A sheet of W2Mo2S5Se3 (+3.6% uniaxial strain in its plane, at right angles to a shortest lattice vector) was studied in MS2, where its conduction-band effective mass equals 0.37 mₑ.
Within AM05, Ca2TiSnO6 (Fm-3m) (remark: doubtful) is found to have a conduction-band effective mass of 1.89 mₑ.
Within DFT (r2SCAN), LaPbAlTiO6 (P42/mmc) (remark: doubtful) is found to have a conduction-band effective mass of 1.47 mₑ.
BiS2 (C2/m) (under uniaxial strain of -1.6% in the [100] direction) was studied in DFT-PBEsol, where its conduction-band effective mass equals 0.34 mₑ.
Within optB88-vdW, ordered CdBiS2I0.5Br0.5 (Cm) (under biaxial strain of +2.4% in the (001) plane) is found to have a conduction-band effective mass of 0.33 mₑ.
anti-Ruddlesden–Popper Ca4As2O (I4/mmm) (under uniaxial strain of +2% in the [001] direction) was studied in DFT-PBE, where its conduction-band effective mass equals 0.27 mₑ.
Within DFT-PBEsol, ordered Na0.4Li0.6F (I4/mmm) is found to have a conduction-band effective mass of 0.78 mₑ.
YHf2TaO8 (I-4) was studied in DFT (r2SCAN), where its conduction-band effective mass equals 1.91 mₑ.